Computed values

an independent-particle absorption spectrum with spin-orbit coupling (r²SCAN, with HSE06's shift) run on BiZn₂VO₆ in P-1, gap: HSE06, wavelength: 589, thickness: 500 finished: calculated absorption onset relative to the band gap with spin–orbit coupling = 0.03 eV, n(589 nm) with SOC = 2.22, optical birefringence at λ = 589 nm with spin-orbit interaction = 0.063